{"formula": "Q³ α-cristobalite SiO2(101) surface (4.9 SiOH nm⁻²)", "case": "band of the Hf-O stretch of OH bonded to Hf (mixed with the bend of OH bonded to Hf; the 2nd highest in wavenumber of 3 such; one mode per cell) at the reacting site before the step Hf-O-H* + TiCl4 → Hf-O-TiCl3* + HCl (earlier: HfCl4 binds at O-H and loses Cl as HCl, then H2O replaces the grafted group's Cl with OH, releasing HCl (three times)), cell area 1.6 nm²", "xc": "r²SCAN+rVV10", "remark": "not checked against measurements; less sure, as it couples to atoms that were held", "infrared intensity (per cell, field normal to the surface) [km/mol]": 0.7}